Calculated properties

- HfGe2 (Cmcm), (010) surface: r2SCAN work function Φ 4.3 eV
- SrPtGe3(100) surface (I4mm): r2SCAN work function Φ 3.9 eV
- ZrCoP (Pnma), (112) surface, no spin: PBEsol work function Φ 4.0 eV
- HfAg(111) surface (Cmcm): r2SCAN work function Φ 4.2 eV
- CaNi3Al2(221) surface (Cmmm), NSP calculation: r2SCAN work function Φ 3.8 eV
- Sc2Te(100) surface (Pnma): r2SCAN work function Φ 3.7 eV
- Pd3CuGa(511) surface (Cmmm): r2SCAN work function Φ 4.8 eV
- As2TeSe6(20-1) surface (C2/m): r²SCAN+D4 work function Φ 5.5 eV
- BaMg4Si3(112) surface (P4/mmm): PBEsol work function Φ 3.7 eV
- MAX-phase Ta2GaC(10-10) surface: r2SCAN work function Φ 4.0 eV
- Ti5FeSb2(110) surface (I4/mcm): r2SCAN work function Φ 4.1 eV
- Sm2Ir2Ga (Immm), (112) surface: r2SCAN work function Φ 3.4 eV